Calculated properties

The band of the Si-O stretch of O bonded to Mg and Si (the higher in wavenumber of 2 such; one mode per cell) at the reacting site before the step Mg-O-H* + Hf(NMe2)4 → Mg-O-Hf(NMe2)3* + HNMe2 (earlier: MgCp2 binds at O-H and loses Cp as CpH, then H2O replaces the grafted group's Cp with OH, releasing CpH) on α-cristobalite SiO2(101) with 4.9 single silanols per nm² (1.6 nm² cell) was studied in GGA-PBEsol (remark: such values missed their lab check in r2SCAN+rVV10; other bonds also changed, which the equation doesn't show), where its harmonic wavenumber equals 1086 cm-1.